{"formula": "TaNi4Ga", "sg": "#216", "xc": "HSE06", "near-Fermi-level density of states (DOS, window half-width ≈ 0.2 eV) [states/eV per atom]": 0.686}
{"formula": "Ga3AlInBi3Sb2", "sg": "P1", "xc": "PBEsol+D3(BJ)", "remark": "doubtful: it includes the strain energy of another functional's geometry", "energy relative to the composition-weighted average of Ga3Al2Bi3Sb2 and Ga3In2Bi3Sb2 in their C2 forms [meV atom⁻¹]": 0.599}
{"formula": "Mg4SbPN6", "sg": "#8", "xc": "LAK", "CBM effective mass [mₑ]": 0.35}
{"formula": "Au2CdSnSeSTe2", "sg": "#8", "xc": "AM05", "remark": "doubtful: it includes the strain energy of another functional's geometry", "formation energy per atom [eV atom⁻¹]": -0.14}
{"formula": "BaSrZn2Sn2", "sg": "#164", "xc": "HSE06", "remark": "without LO-TO splitting", "top zone-centre optical mode [cm-1]": 181}
{"formula": "BaSrZr2O6", "sg": "#44", "xc": "SevenNet-l3i5+D3(BJ) (machine-learned potential)", "lowest zone-centre optic mode frequency (negative when imaginary) [cm-1]": -28.03}
{"formula": "Fe4Al3Ge", "sg": "P4/mmm", "xc": "PBEsol", "V/N [Å³/atom]": 11.5}
{"formula": "Lu3Sb2S", "sg": "#164", "xc": "MACE-MPA-0 (machine-learned potential)", "remark": "without LO-TO splitting", "top zone-centre optical mode [cm-1]": 211}
{"formula": "Hf3Ta3Sn2", "sg": "#155", "xc": "PBEsol", "V/N [Å³/atom]": 19.6}
{"formula": "Cu2AgNi3O6", "sg": "C2/m", "xc": "PBEsol", "magnetization M [Bohr magnetons per atom]": 0.23}
{"formula": "ilmenite CdSnO3", "sg": "R-3", "xc": "PBEsol", "stiffness matrix element C33 [GPa]": 171.7, "stiffness matrix element C44 [GPa]": 31.45, "Voigt-Reuss-Hill Poisson ratio ν_VRH": 0.358, "vL (polycrystal) [km s⁻¹]": 5.377, "polycrystalline shear wave velocity [km s⁻¹]": 2.530, "elastic Debye temperature θD [K]": 360.0, "measured": "CdSnO3 (perovskite structure, Pnma): longitudinal speed of sound = 6.33 km/s (polycrystal), transverse speed of sound = 3.38 km/s (polycrystal)"}
{"formula": "CaIn4BiSb", "sg": "#8", "xc": "r2SCAN", "remark": "doubtful: it relaxed to a cell whose proportions differ from the given one's by over 8%", "vL (polycrystal) [km s⁻¹]": 2.647, "polycrystalline shear wave velocity [km s⁻¹]": 1.196, "elastic Debye temperature θD [K]": 132.2}